When a free-standing 0.8 nm thick (10-10) film of Pt2Al3 (P-3m1) (7 atomic layers, both faces Al-terminated) is calculated with PBEsol + non-self-consistent spin-orbit coupling on rescaled r²SCAN geometries, the N(EF) is 0.141 states/(eV atom).

We ran LDA on PBEsol geometries on randomly placed Cu atoms on Rh sites in Rh (Fm-3m) (2.9 per 100 lattice sites) and found that its N(EF) is 1.2 states/(eV atom).